1. (100)-(2×1) Si₀.₅Ge₀.₅ with one H on each dimer atom, etch step (*Si)GeF3 + HF(g) + H2O(g) → *SiH + GeF4(g) + H2O(g) (HF breaking the last Ge-Si back bond, with H2O as the proton's relay; once the site has reacted with 2 HF), initial bond lengths at one Ge site: Ge–F 1.72, 1.74, 1.74 Å, Ge–Si 2.39 Å, cell area 1.22 nm²: transition-state theory on RPBE//r²SCAN+rVV10 (remark: r2SCAN+rVV10 missed its lab check on barriers; one random arrangement of the alloy) log10 of the surface reaction rate constant in s⁻¹ at 25 °C, from the adsorbed state -27.7
2. SiO₂ (amorphous, OH coverage 4.1 nm⁻²), reaction O-H* + AlMe3 → O-AlMe2* + CH4 (first ligand exchange), in-plane supercell area of 1.45 nm²: transition-state theory on HSE06-D3(BJ)//r²SCAN+rVV10 with a CCSD(T) cluster correction (remark: r2SCAN+rVV10 missed its lab check on barriers; one patch of a glass that a learned potential made) base-10 logarithm of the forward reaction rate constant (s⁻¹) from the adsorbed complex at 100 °C 9.4, base-10 logarithm of the forward reaction rate constant (s⁻¹) from the adsorbed complex at 200 °C 10.2, base-10 logarithm of the forward reaction rate constant (s⁻¹) from the adsorbed complex at 300 °C 10.6, base-10 logarithm of the forward reaction rate constant (s⁻¹) from the adsorbed complex at 400 °C 11.0
3. otherwise clean Si(001)-2×1, reaction Si2H5* → SiH2* + SiH3* (decomposition of an adsorbed fragment; the group's SiH3 moves to a surface Si atom that is three or more bonds from its site, and its Si atom bonds to a surface Si atom that is two bonds from its site) at the two atoms of one dimer (Si-Si2H5 and Si-H), 2.36 nm² cell: transition-state theory on RPBE//r²SCAN+rVV10 (remark: r2SCAN+rVV10 missed its lab check on barriers; a state with two lone dangling bonds may have a lower, spin-polarized form; other bonds change too) base-10 logarithm of the barrier-crossing rate constant in s⁻¹ at 400 °C 0.2, base-10 logarithm of the barrier-crossing rate constant in s⁻¹ at 600 °C 3.0, base-10 logarithm of the barrier-crossing rate constant in s⁻¹ at 800 °C 4.7, base-10 logarithm of the barrier-crossing rate constant in s⁻¹ at 1000 °C 6.0